{"formula": "Hf3Rh4Zn", "sg": "R-3m", "xc": "r2SCAN meta-GGA", "principal EFG component Vzz at the Zn site [×10²¹ V/m²]": 0.17, "electric field gradient asymmetry η at the zinc nucleus": 0.00, "absolute value of eQV_zz/h at the zinc nucleus [MHz]": 0.491, "highest NQR transition frequency for Zn [MHz]": 0.147}